{"formula": "tetragonal P4mm PbTiO3(001) ferroelectric capacitor with Cu(001) electrodes under short-circuit boundary conditions", "case": "17 cation planes thick, ending in PbO, fcc Cu strained to fit the film, abrupt single-domain model, at the interface that the polarization points toward", "xc": "r2SCAN+rVV10", "remark": "not checked against measurements; the electrode is strained by up to 8.7%", "areal density of Pb(film)–Cu(electrode) contacts [per nm²]": 6.6, "shortest Pb(film)–Cu(electrode) distance [angstrom]": 2.57, "mean contact distance d(Pb_film–Cu_electrode) [angstrom]": 2.57}